Simulation summary

Al(Hf) substitutional point defect at the 180° domain wall with (110) wall plane in FE orthorhombic Pca2_1 Hf0.5Zr0.5O2, with the tetragonal pattern reversed and the polar layers in register, cations ordered in planes that alternate along c, charge -1, defect at (0, 0, 0) of the non-polar parent's cell, one defect per 74 Å² of wall
functional: r2SCAN+rVV10
shortest bond length of Al at its most favorable position at the domain wall: 1.85 Å
Al Bader charge at the energetically favoured wall site: 2.59 e
minimum Al bond length in the lower-energy domain: 1.89 Å
net Bader charge of Al in the lower-energy domain: 2.60 e